First-principles data

crystal  space group  theory  theoretical band gap Eg [eV]
orthorhombic S2SeZn3  Imm2  HSE  2.83